crystal, space group, case, method, remark, density of states within about 0.4 eV of the Fermi level [states/eV per atom]
La2TiIr4Ge3, P-4m2, "neutral Ti-on-Ge antisite (4-fold site), 30-atom cell", hybrid DFT (HSE06), "doubtful: the average over energy may be far from the value at the Fermi level itself, and can even change the other way", 0.504